According to PBEsol ΔSCF on r2SCAN+rVV10 geometries, a surface Zn atom (bonded to 3 O, and to Cl of the adsorbate; 1.3 Å below the adsorbate-free surface's top heavy atom) beside reacted SiHCl3 (split into Cl2HSi (on O) and Cl (on Zn)) on hydroxylated (0001) surface of wurtzite ZnO with 5.6 bridging OH groups per nm² (0.92 nm⁻² coverage) (remark: its lab check passed, but had no case like this; the slab has an unscreened polarization field; the slab's own field lowers the top's lines by roughly 0.2 eV against the substrate's; its calibration, in a metal, may not carry over; other products may be lower) has a BE(Zn 2p3/2) relative to E_vac of the surface prior to adsorption (single-line experimental calibration) of 1024.11 eV.